Simulation summary

Calculations on an In atom (bonded to 5 O; 2.63 Å from the defect) at interstitial H (charge -1; as a hydroxyl; nearest metals In at 2.6 Å, In at 2.6 Å, In at 2.8 Å, Zn at 3.1 Å and In at 3.2 Å) in amorphous In-Ga-Zn oxide (In:Ga:Zn = 2:2:1) with r2SCAN meta-GGA (remark: such values missed their lab check, which had only other elements; a learned potential made the glass; metals trap two of the electrons, and in HSE06 such forms are almost never as stable as charge +1; includes a lasting rearrangement of the glass) yield a quadrupole coupling C_Q of ¹¹⁵In of -148 MHz and a field-gradient asymmetry η of 0.13. With HSE06 on r2SCAN geometries, we obtain for an In atom (bonded to 6 O; 2.80 Å from the defect) at interstitial H (charge +1; as a hydroxyl; nearest metals Zn at 2.3 Å, In at 2.6 Å, In at 2.8 Å, Ga at 2.8 Å and Zn at 3.3 Å) in amorphous indium gallium zinc oxide with an atomic ratio of In:Ga:Zn = 1:1:2 (remark: such values missed their lab check, which had only other elements; a learned potential made the glass) a quadrupole coupling C_Q of ¹¹⁵In of 312 MHz. Calculations on an In atom (with a share of the trapped electrons; neighbours O at 2.05, 2.13 and 2.18 Å; nearest metal In at 2.80 Å; 4.16 Å from the defect) at an O vacancy holding one H (charge -1; as H on metal; the missing O was bonded to 2 In and 2 Ga; nearest metals Ga at 1.8 Å, Ga at 2.3 Å, In at 2.5 Å, Zn at 3.4 Å and In at 3.5 Å) in amorphous InGaZnO4 generated with a cooling rate of 270 K/ps with HSE06 on r2SCAN geometries (remark: such values missed their lab check, which had only other elements; a learned potential made the glass; the structure isn't a minimum in HSE06; it may ionize in a larger cell; metals trap two of the electrons, and in HSE06 such forms are almost never as stable as charge +1; includes a lasting rearrangement of the glass) yield a quadrupole coupling C_Q of ¹¹⁵In of 316 MHz and a field-gradient asymmetry η of 0.71. With LAK on r2SCAN geometries, we obtain for an In atom (bonded to 6 O at 2.09 to 2.54 Å) in amorphous In-Ga-Zn oxide (In:Ga:Zn = 3:1:1) (defect-free, quenched sample 3) (remark: such values missed their lab check, which had only other elements; a learned potential made the glass) a quadrupole coupling C_Q of ¹¹⁵In of -224 MHz. Calculations on an In atom (bonded to 4 O; to 5 O without the defect; 2.48 Å from the defect) at an O vacancy (charge 0; the missing O was bonded to 3 In; nearest metals In at 1.8 Å, In at 1.8 Å, In at 2.5 Å, In at 3.4 Å and In at 3.7 Å) in amorphous In2O3 with r2SCAN meta-GGA (remark: such values missed their lab check, which had only other elements; a learned potential made the glass) yield a quadrupole coupling C_Q of ¹¹⁵In of 345 MHz and a field-gradient asymmetry η of 0.59. With LAK on r2SCAN geometries, we obtain for an In atom (bonded to 6 O; to 5 O without the defect; 2.73 Å from the defect) at interstitial H (charge +1; as a hydroxyl; nearest metals Zn at 2.4 Å, In at 2.7 Å, Ga at 2.8 Å, In at 2.8 Å and Zn at 3.0 Å) in amorphous indium gallium zinc oxide with an atomic ratio of In:Ga:Zn = 5:1:3 (remark: such values missed their lab check, which had only other elements; a learned potential made the glass) a quadrupole coupling C_Q of ¹¹⁵In of -206 MHz. Calculations on an In atom (bonded to 5 O; 3.52 Å from the defect) at interstitial H (charge -1; as a hydroxyl; nearest metals In at 2.3 Å, Zn at 2.4 Å, In at 2.6 Å, In at 2.7 Å and In at 3.4 Å) in amorphous indium gallium zinc oxide with an atomic ratio of In:Ga:Zn = 4:1:1 with HSE06 on r2SCAN geometries (remark: such values missed their lab check, which had only other elements; a learned potential made the glass; it may ionize in a larger cell; metals trap two of the electrons, and in HSE06 such forms are almost never as stable as charge +1; includes a lasting rearrangement of the glass) yield a quadrupole coupling C_Q of ¹¹⁵In of -109 MHz. With r2SCAN meta-GGA, we obtain for an In atom (bonded to 6 O at 2.11 to 2.34 Å) in non-crystalline In-Ga oxide of metal composition In:Ga = 2:1 (quenched structure 1, no defects) (remark: such values missed their lab check, which had only other elements; a learned potential made the glass) a quadrupole coupling C_Q of ¹¹⁵In of -93 MHz and a field-gradient asymmetry η of 0.82.